Simulation summary

the reaction Hf(NH)Cl* → Hf(NH)* + Cl* on Hf/N-terminated HfN(100) | rev-vdW-DF2 (remark: the program warned about an electronic state) | d(Hf–Cl) at the transition state for the bond being cleaved: 3.92 Å | ν‡ (magnitude of the imaginary frequency, fixed slab): 48 cm-1 | q_Bader(ads) at the TS: -0.87 e | change in forward activation energy on including zero-point energy: -0.02 eV
GaN (P63mc) with Si on 6.25% of the N sites (2.7×10²¹ cm⁻³), periodic array of neutral dopants, at the undoped r2SCAN lattice, no spin-orbit coupling | LAK on r2SCAN geometries (remark: not checked against measurements; the valence band edge is ill-defined) | calculated mean energy of the lowest majority-spin impurity band in the gap (above the valence band edge): 0.050 eV | calculated bottom of the lowest majority-spin impurity band in the gap (above the valence band edge): -0.59 eV | calculated top of the lowest majority-spin impurity band in the gap (above the valence band edge): 0.62 eV | occupancy of the lowest majority-spin impurity band in the band gap: 100 % | share on Si of the lowest majority-spin impurity band in the gap: 21 % | share on Si's neighbors of the lowest majority-spin impurity band in the gap: 32 %